First-principles data

Calculations on Ti(NMe2)4 adsorbed on Si(100)-(2×1), with one OH and one H on each dimer, and every OH on the same side of the row (coverage 0.85 per nm², intact) with r2SCAN+rVV10 (remark: not checked against measurements) yield an adsorption energy E$_{ads}$ (negative = exothermic) of -0.96 eV. Calculations on the reaction P=O + NH3 → P(NH2)-OH of one molecule with one P=O bond in BPSG with an atomic ratio B:P:Si = 3:2:14 (modeled as Si$_{28}$B$_6$P$_4$O$_{75}$) (at one 1.45 Å bond picked as typical, with the attacked P bonded to O at 1.45, O at 1.56, O at 1.56 and O at 1.58 Å, and the double bond's O to 1 P, before the molecule comes) with r2SCAN+rVV10 (remark: the glass is a bond-switching model) yield a Bader atomic charge Q of the attacked phosphorus centre of 3.77 e and a net Bader charge on the double-bond oxygen of -1.46 e. With r2SCAN+rVV10, we obtain for the etch step (*Ge)2(*SiH)GeH + HCl(g) → (*Ge)(*SiH)GeHCl + *GeH (HCl breaking the Ge-Ge back bond) on Si$_{0.5}$Ge$_{0.5}$(100) (2×1) reconstruction with one H on each atom of the dimers (simulation cell with a 1.22 nm² cross-section parallel to the surface) (remark: one random arrangement of the alloy) a zero-point correction to the adsorption energy before reaction of 0.03 eV and a ΔE$_{ZPE}$ for the reaction, from isolated reactants to product of 0.05 eV. With r2SCAN meta-GGA, we obtain for a Ga atom (bonded to 4 O; 3.15 Å from the defect) at interstitial H (charge -1; as H on metal; nearest metals Zn at 1.6 Å, Ga at 2.6 Å, Ga at 2.7 Å, Ga at 3.1 Å and Ga at 3.1 Å) in amorphous In-Ga-Zn oxide (In:Ga:Zn = 2:3:1) (remark: such values missed their lab check; a learned potential made the glass; usually not the lowest form at this charge) a C_Q(⁷¹Ga) of -18.8 MHz and a η (EFG) of 0.19. Calculations on the reaction AlEt3 → AlEt2* + Et* (AlEt3 = triethylaluminium) at a full inhibitor layer of aniline (bound by aniline → C6H6N* + ½ H2; 1.9 per nm²) on bare Ru(0001) (1.57 nm² cell, gas at 10 Pa) with transition-state theory on rev-vdW-DF2//r2SCAN+rVV10 (remark: not checked against measurements; from a constrained structure, not a true saddle; with estimated vibrations) yield an Arrhenius parameter E$_a$ for the rate constant from the adsorbed state at 250 °C of 0.66 eV, a decadic logarithm of the rate coefficient in s⁻¹ for reaction out of the adsorbed state at 250 °C of 6.7, a log10 k$_r$ (reverse reaction, k$_r$ in s⁻¹) at 250 °C of 1.1 and a log10 of the fraction of impinging molecules that react at 250 °C of 0.0. Calculations on an α-In$_2$Se$_3$ monolayer (relaxed from an initially polar configuration at a biaxial strain of -1%, lower cations in fourfold and upper cations in sixfold coordination) with PBEsol with spin-orbit coupling (remark: not checked against measurements; another form is lower than the polar one) yield a vacuum-aligned VBM at Γ (upper-side vacuum) of -6.202 eV and a conduction band minimum at Γ relative to the top vacuum level of -5.435 eV. With optB88-vdW//r2SCAN+rVV10, we obtain for the reaction Hf(NMe2)4 → C8H23HfN4* + H* (by C-H scission; Hf(NMe2)4 = tetrakis(dimethylamido)hafnium) at a full inhibitor layer of 3-hexyne (bound by hexyne → C6H9* + ½ H2; 2.7 per nm²) on bare (111) face of copper (cell footprint 1.48 nm²) (remark: not checked against measurements; an unconfirmed saddle; the inhibitors move aside, over an unknown barrier) a ΔE$_{TS}$ (vs. separated reactants) of 0.67 eV and an activation energy from the adsorbed state of 1.51 eV. Calculations on the gas-phase reaction S(OEt)2 → S(OH)(OEt) + C2H4 with ωB97M-V (remark: not checked against measurements) yield a single-step barrier height in enthalpy at 298 K of 245.3 kJ/mol, a ΔG^‡ for one step at 298 K, 1 bar of 243 kJ/mol, a ΔG^‡ for one step at 500 K, 1 bar of 241 kJ/mol, a ΔG^‡ for one step at 700 K, 1 bar of 238 kJ/mol and a ΔS‡ (298 K, 1 bar), one step of 9 J/(mol K). Calculations on AlMe2Cl adsorbed on AlN(10-10), with one F on each top Al and one H on each top N (molecularly adsorbed at 1.08 per nm²) with RPBE-D3//r2SCAN+rVV10 (remark: not checked against measurements; counts from the monomer, though the vapour can be largely dimers) yield an adsorption energy E$_{ads}$ (negative = exothermic) of -0.91 eV. With r2SCAN with semicore states, we obtain for a Ga atom (bonded to 4 O at 1.83 to 1.92 Å) in a-InGaZnO$_4$ (cooling rate 270 K/ps) (pristine structure from quench run 4) (remark: such values missed their lab check; a learned potential made the glass) a C_Q(⁷¹Ga) of 18.7 MHz. With r2SCAN+rVV10, we obtain for MeCHO adsorbed on hydroxylated anatase TiO2(001), with 4.7 terminal OH per nm² (coverage 0.78 per nm², intact) (remark: not checked against measurements; the real surface's reconstruction is left out; at best metastable, as a reacted form is lower in r2SCAN+rVV10) an adsorption energy E$_{ads}$ (negative = exothermic) of -0.71 eV. Calculations on a surface Rh atom (bonded to 9 Rh, and to O of the adsorbate; 0.1 Å above the adsorbate-free surface's top heavy atom) beside the adsorbed product of the step MoO2Cl* → MoO2* + Cl* (earlier: MoO2Cl2 dissociates at its bond to Cl) on bare Rh(111) (coverage 1.01 per nm²) with r2SCAN on r2SCAN+rVV10 geometries (remark: the product may have lower forms) yield a Rh Bader charge (ground state) of 0.16 e and a Bader charge on core-ionised Rh, counting the hole's positive charge of 0.02 e.